Cr<sub>3</sub>S<sub>4</sub> (I4<sub>1</sub>/amd, no. 141) (element: Cr) was studied in r²SCAN+U+V (U and V by linear response), where its largest moment of an atom by r2SCAN+U+V equals 3.43 μB.